{"formula": "VN", "sg": "P-62m", "measured": "VN (B1, Fm-3m): formation enthalpy = -217.3 kJ/mol", "xc": "HSE06", "formation energy [eV per atom]": -1.13}